{"formula": "trigonal Cd₂ZnSeTe₂", "sg": "P3m1", "case": "(11-20) surface plane, 4.4 Å thin film", "xc": "DFT-PBEsol", "ionization energy [eV]": 5.50}